Calculated properties

monoclinic FeMoTi₂ [P2/m], +2% uniaxial strain along [001], other dimensions held by DFT (PBE) -> average nearest-neighbor distance ⟨d_NN⟩ 2.582 Å, shortest Mo–neighbor distance in the first coordination shell 2.620 Å, maximum first-shell Mo–neighbour separation r_max 3.134 Å
monoclinic Al₄GeMgN₆ [Cm], on the lattice of MgAl4ZrN6 by DFT (PBEsol) -> average nearest-neighbor distance ⟨d_NN⟩ 1.906 Å, average of the 4 shortest interatomic distances from the Ge site 1.915 Å
MoO3-II [P21/m], +1% uniaxial strain along [010], other dimensions held by rev-vdW-DF2 -> average nearest-neighbor distance ⟨d_NN⟩ 1.773 Å, shortest Mo–neighbor distance in the first coordination shell 1.684 Å, maximum first-shell Mo–neighbour separation r_max 1.958 Å
NiCuSe2S2 [P2/m], +2.25% shear strain between [010] and [100] by DFT (PBEsol) -> average nearest-neighbor distance ⟨d_NN⟩ 2.282 Å, shortest Se–neighbor distance in the first coordination shell 2.369 Å, maximum first-shell Se–neighbour separation r_max 2.424 Å
orthorhombic Al₄Co₂IrNi [Pmmm], -2.25% biaxial strain in the (001) plane, other dimensions held by DFT (PBEsol) -> average nearest-neighbor distance ⟨d_NN⟩ 2.434 Å, shortest Co–neighbor distance in the first coordination shell 2.404 Å, maximum first-shell Co–neighbour separation r_max 2.448 Å
ordered SnTe₀.₅Se₀.₅, nanosheet by DFT (PBE) -> average nearest-neighbor distance ⟨d_NN⟩ 2.817 Å, z_max − z_min of the atomic positions 2.911 Å, lattice parameter a 4.405 Å, cell parameter along the b axis 4.578 Å, mean distance between the Sn site and its first-shell neighbors 3.023 Å
Al4Sb3Bi [P-4m2], on the lattice of Ga4Sb3Bi by DFT (PBE) -> average nearest-neighbor distance ⟨d_NN⟩ 2.712 Å, average of the 4 shortest interatomic distances from the Al site 2.718 Å
tetragonal CGa₂Mn₆N [P4/mmm], -2.25% uniaxial strain along [001], other dimensions held by DFT (PBE) -> average nearest-neighbor distance ⟨d_NN⟩ 2.024 Å, shortest Mn–neighbor distance in the first coordination shell 1.839 Å, maximum first-shell Mn–neighbour separation r_max 1.895 Å